Computed values

When N5 Nb1 Ti2 Zr2 (Immm) (under an applied pressure of 16 GPa) is calculated with GGA-PBEsol, the longest distance from Ti to its first shell of neighbours is 2.168 Å and the change in volume is -4.893 %. We ran GGA-PBEsol on Ti2ZnSn (Pmmm) and found that its longest distance from Ti to its first shell of neighbours is 3.006 Å. When O8 Si3 Ti1 (Cmmm) (biaxial ε∥ = -2.4%, (100) plane) is calculated with GGA-PBEsol, the longest distance from Ti to its first shell of neighbours is 1.895 Å and the strain normal to the (100) plane is 1.101 %. We ran GGA-PBEsol on HfTiN (Cmmm) (-1.2% uniaxial strain along [010]) and found that its longest distance from Ti to its first shell of neighbours is 2.098 Å and its mean transverse strain is 0.275 %. When Ba2 O9 Sr1 Ti3 (Cmmm) is calculated with GGA-PBE, the longest distance from Ti to its first shell of neighbours is 2.018 Å. When Ge2 O6 Ti1 (C222) (under an applied pressure of 7.5 GPa) is calculated with GGA-PBEsol, the longest distance from Ti to its first shell of neighbours is 1.771 Å and the change in volume is -8.230 %. We ran GGA-PBE on orthorhombic Ti3Sn (biaxial ε∥ = +1%, (010) plane) and found that its longest distance from Ti to its first shell of neighbours is 3.021 Å and its strain normal to the (010) plane is -1.061 %. When Ge2 Hf1 Si2 Ti1 (C2) (under uniaxial strain of -0.8% in the [001] direction) is calculated with r²SCAN, the longest distance from Ti to its first shell of neighbours is 3.343 Å and the mean transverse strain is 0.161 %. When Hf2 O8 Ti1 Zr1 (C222) (biaxial ε∥ = +3%, (001) plane) is calculated with GGA-PBEsol, the longest distance from Ti to its first shell of neighbours is 2.072 Å and the strain normal to the (001) plane is -3.668 %. We ran GGA-PBE on CaTi2O4 (Cmcm) (-0.8% uniaxial strain along [010]) and found that its longest distance from Ti to its first shell of neighbours is 2.122 Å and its mean transverse strain is 0.249 %. We ran GGA-PBE on KLaTi2O6 (Pmm2) (-1.2% uniaxial strain along [001]) and found that its longest distance from Ti to its first shell of neighbours is 2.100 Å and its mean transverse strain is 0.232 %. We ran GGA-PBE on bronze-phase TiO2 (under uniaxial strain of +1.2% in the [001] direction) and found that its longest distance from Ti to its first shell of neighbours is 2.186 Å and its mean transverse strain is -0.363 %. When Ba1 Hf1 O6 Sr1 Ti1 (Pmmm) is calculated with GGA-PBE, the longest distance from Ti to its first shell of neighbours is 2.054 Å. We ran GGA-PBE on Si2 Ti1 Zr1 (P2_1/m) (biaxial ε∥ = -0.5%, (100) plane) and found that its longest distance from Ti to its first shell of neighbours is 2.868 Å and its strain normal to the (100) plane is 0.263 %. When N3 Ti2 Zr1 (P2/m) (under uniaxial strain of +2.4% in the [010] direction) is calculated with GGA-PBEsol, the longest distance from Ti to its first shell of neighbours is 2.217 Å and the mean transverse strain is -0.612 %. When Ba2 O6 Ti1 Zr1 (Pmm2) (under an applied pressure of 6 GPa) is calculated with GGA-PBEsol, the longest distance from Ti to its first shell of neighbours is 2.034 Å and the change in volume is -3.611 %. We ran GGA-PBEsol on O4 Ti1 Zr1 (Pmn2_1) (biaxial ε∥ = -0.8%, (010) plane) and found that its longest distance from Ti to its first shell of neighbours is 1.981 Å and its strain normal to the (010) plane is 0.903 %. When HfTi3N4 (Cmmm) (+2% biaxial strain in the (100) plane) is calculated with r²SCAN, the longest distance from Ti to its first shell of neighbours is 2.203 Å and the strain normal to the (100) plane is -1.157 %. We ran GGA-PBEsol on Hf1 Ti3 (Imm2) and found that its longest distance from Ti to its first shell of neighbours is 3.007 Å. We ran r²SCAN on Hf1 O8 Ti1 Zr2 (C222) and found that its longest distance from Ti to its first shell of neighbours is 2.020 Å. We ran GGA-PBEsol on SrTiO3 (Amm2) and found that its longest distance from Ti to its first shell of neighbours is 1.995 Å. We ran r²SCAN on Hf1 O8 Ti2 Zr1 (Cm) (under uniaxial strain of -2% in the [010] direction) and found that its longest distance from Ti to its first shell of neighbours is 2.045 Å and its mean transverse strain is 0.519 %. When TiMoSe4 (Pmma) (at 3 GPa) is calculated with PBE+D3(BJ), the longest distance from Ti to its first shell of neighbours is 2.566 Å and the change in volume is -4.954 %. We ran GGA-PBE on Fe2TiO5 (Cmc21) (+3% uniaxial strain along [100]) and found that its longest distance from Ti to its first shell of neighbours is 2.067 Å and its mean transverse strain is -1.151 %.